Simulation summary

Crystal	System	Theory	Remark	Mean length of the stretching bonds [Å]	Cartesian force constant between the bond's two atoms (along the bond) [eV/Å²]	Share of the named motion in the band [%]
hydroxylated (101) face of α-cristobalite SiO$_2$ with 4.9 OH nm⁻² present as single silanols	band of the Si-O stretch of OH bonded to Si (mixed with the motion of the slab's own bonds; one mode per cell) at the reacting site after the step O-HfCl3* + NH3 → O-HfCl2(NH2)* + HCl (earlier: HfCl4 binds at O-H and loses Cl as HCl), A$_{cell}$ = 1.6 nm²	r²SCAN+rVV10	the product may have lower forms	1.611	28.6	77